DFT results

PBEsol+DMFT gives VSnO₂ (space group R3̄m) a largest local d moment surviving at long times in the paramagnet of 1.976 μB and a largest instantaneous d-shell magnetic moment of 2.192 μB.
PBEsol+DMFT gives the (112̄0) facet of CsYMnBr₆ (space group P312) (slab thickness = 3.5 Å) a largest local d moment surviving at long times in the paramagnet of 4.858 μB and a largest instantaneous d-shell magnetic moment of 4.873 μB.
PBEsol+DMFT predicts that the (001) facet of TaNbGe (space group Pnma) (slab thickness = 4.2 Å) has a largest local d moment surviving at long times in the paramagnet of 0.088 μB, a largest instantaneous d-shell magnetic moment of 1.745 μB and a quasiparticle mass renormalisation of 1.053.
PBEsol+DMFT gives the neutral F self-interstitial (Fᵢ) in Tl₂CrFeF₆ (space group I4/mmm) (30-atom simulation cell) a largest local d moment surviving at long times in the paramagnet of 3.918 μB and a largest instantaneous d-shell magnetic moment of 3.950 μB.
PBEsol+DMFT predicts that Mn substituting for Mo (site 1 of 2) in δ-MoN (space group P63mc) (1 in 16) has a largest local d moment surviving at long times in the paramagnet of 1.186 μB and a largest instantaneous d-shell magnetic moment of 2.281 μB.
PBEsol+DMFT gives MnZn (space group P4/mmm) a largest local d moment surviving at long times in the paramagnet of 3.251 μB and a largest instantaneous d-shell magnetic moment of 3.435 μB.
PBEsol+DMFT predicts that a (100) thin film of Co₃PtPd₂ (~11 Å thick, indexed on the ordered crystal's axes, outermost Pd replaced by Ni) has a largest local d moment surviving at long times in the paramagnet of 1.752 μB and a largest instantaneous d-shell magnetic moment of 1.926 μB.
PBEsol+DMFT predicts that V₂WMoS₈ (space group P6̄m2) has a largest local d moment surviving at long times in the paramagnet of 0.481 μB and a largest instantaneous d-shell magnetic moment of 1.810 μB.
PBEsol+DMFT predicts that the (100) facet of Mn₂Pt₅Zn (space group Pbam) (slab thickness = 5.4 Å) has a largest local d moment surviving at long times in the paramagnet of 4.185 μB and a largest instantaneous d-shell magnetic moment of 4.255 μB.
PBEsol+DMFT gives substitutional Ni on the Ga site (NiGa) in L12 Fe₃Ga (space group Pm3̄m) (1 out of 8) a largest local d moment surviving at long times in the paramagnet of 1.643 μB and a largest instantaneous d-shell magnetic moment of 2.252 μB.
PBEsol+DMFT gives the (112̄0) facet of corundum-type Ti₂O₃ (slab thickness = 5.0 Å) a largest local d moment surviving at long times in the paramagnet of 0.383 μB, a largest instantaneous d-shell magnetic moment of 1.383 μB and a quasiparticle mass renormalisation of 1.494.
PBEsol+DMFT gives the (0001) facet of Fe₄Co₃ (space group R3̄m) (slab thickness = 11.3 Å) a largest local d moment surviving at long times in the paramagnet of 2.813 μB and a largest instantaneous d-shell magnetic moment of 2.930 μB.
PBEsol+DMFT predicts that substitutional Cd on the Mn site (CdMn) (site 1 of 2) in Mn₄CrSe₈ (space group R3̄m) (1 out of 8) has a largest local d moment surviving at long times in the paramagnet of 4.365 μB and a largest instantaneous d-shell magnetic moment of 4.425 μB.
PBEsol+DMFT predicts that Pb substituting for Bi in NiBiF5 (space group C2/c) (1 in 4) (remark: not the ground state) has a largest local d moment surviving at long times in the paramagnet of 1.916 μB and a largest instantaneous d-shell magnetic moment of 1.940 μB.
PBEsol+DMFT predicts that a neutral N antisite on the C site (NC) in Cs₂LiCoC₆N₆ (space group Fm3̄m) (32-atom simulation cell) has a largest local d moment surviving at long times in the paramagnet of 0.691 μB and a largest instantaneous d-shell magnetic moment of 1.349 μB.
PBEsol+DMFT predicts that RbFeS₂ (space group C2/m) has a largest local d moment surviving at long times in the paramagnet of 3.306 μB and a largest instantaneous d-shell magnetic moment of 3.488 μB.